Simulation summary

| Crystal | System | Functional | Remark | Distance from the Ag solute to the nearest N atom [angstrom] | Distance from the Ag solute to the nearest Ru atom [angstrom] | Distance from the Ag solute to the nearest Ta atom [angstrom] | q_Bader of the Ag solute [e] | Voronoi polyhedral volume of the Ag solute atom [Å^3] |
|---|---|---|---|---|---|---|---|---|
| Ag at the Ru(0001)/N-terminated WC-type TaN(0001) coincidence interface | solute at its lowest-energy site, one per 1.01 nm², with TaN strained 2.2% and 2.2% to fit a 16:13 surface-cell match at 13.9° rotation | r²SCAN | an idealized interface, with no sites tried inside the TaN | 2.27 | 2.70 | 2.94 | 0.17 | 13.6 |